Calculated properties

Formula  Space group  Case  Functional  Result
Ta2MoN  P4/nmm  -  r2SCAN  magnetic moment 0.00 μB per atom
Sr3InRuO6  R-3c  -  r2SCAN  formation energy -2.35 eV per atom
TlFeO3  P6_3/mmc  -  HSE06  theoretical band gap 1.81 eV
Ba2WPN5  Pm  -  r2SCAN  volume 19.0 Å³ per atom
Ge5Se4S  C2/m  -  HSE06+D3  density 5.31 g/cm³
Bi2Al4O8(O2)  Pnma  NSP calculation  r2SCAN+rVV10  formation energy -2.49 eV per atom
InWN3  I2_12_12_1  -  r2SCAN  volume 13.1 Å³ per atom
ScCoPt2  I4/mmm  -  r2SCAN  formation energy -0.80 eV per atom